low-density a-InGaZnO$_{4}$ (ρ = 5.53 g/cm³), O atom (bonded to 1 Ga and 2 Zn; 3.62 Å from the defect) at an O vacancy holding two H (charge +2; as one H on metal and a hydroxyl; the missing O was bonded to 2 In and 2 Zn; nearest metals In at 1.9 Å, In at 2.1 Å, Zn at 2.4 Å, Zn at 3.1 Å and Ga at 3.6 Å)
functional: r2SCAN
remark: such values missed their lab check; a learned potential made the glass; the sign means little, as η is near 1
C_Q(¹⁷O): -3.94 MHz
quadrupolar asymmetry parameter η$_{Q}$: 0.91